Formula	Space group	Case	Theory	Remark	Result
InGa$_{3}$N$_{3}$As	Amm2, no. 38	-	GFN1-xTB (tight binding)	-	arithmetic mean of the Voigt and Reuss shear moduli 35.92 GPa; Young's modulus (Voigt–Reuss–Hill average) 94.04 GPa; ν$_{H}$ 0.309; hardness (Vickers, empirical estimate) 5.424 GPa; longitudinal acoustic velocity (polycrystalline average) 4.783 km s⁻¹; transverse elastic wave velocity in the polycrystal 2.515 km s⁻¹
Ti$_{4}$NbN$_{5}$	R$\bar{3}$m, no. 166	-0.75% uniaxial deformation along [11$\bar{2}$0]	PBE	-	D(E) averaged from about 0.2 eV below to about 0.2 eV above E$_{F}$ 0.407 states/eV per atom; strain energy E$_{s}$ 0.710 meV/atom; uniaxial normal stress (compression negative) -3.090 GPa
WMo$_{2}$CrN$_{4}$	P3m1, no. 156	-	MACE-MPA-0 (machine-learned potential)	-	lowest optical phonon frequency at Γ (imaginary shown as negative) 100.6 cm-1
In$_{2}$AlP$_{2}$As	P3m1, no. 156	-	PBEsol+D3(BJ)	-	E$_{f}$ -0.22 eV/atom
ordered PdNi$_{3}$Ge$_{3.5}$Si$_{0.5}$	Pm, no. 6	(001) plane strained biaxially by +1%	AM05	-	calculated band gap 0.00 eV
CaZrPd$_{4}$P$_{4}$	C2/m, no. 12	-	SevenNet-0 (machine-learned potential)	doubtful: it relaxed to a cell whose proportions differ from the given one's by over 8%	arithmetic mean of the Voigt and Reuss shear moduli 17.66 GPa; Young's modulus (Voigt–Reuss–Hill average) 50.49 GPa; ν$_{H}$ 0.429; longitudinal acoustic velocity (polycrystalline average) 4.579 km s⁻¹; transverse elastic wave velocity in the polycrystal 1.610 km s⁻¹; Debye temperature derived from elastic moduli 213.6 K
SiSe$_{2}$ (silicon diselenide)	P6$_{2}$22, no. 180	-	HSE06@PBE	-	calculated lowest direct bandgap 1.777 eV
MgHg$_{3}$Zn$_{2}$S$_{6}$	P3m1, no. 156	-2.25% uniaxial deformation along [0001]	PBEsol	-	calculated lowest direct bandgap 0.396 eV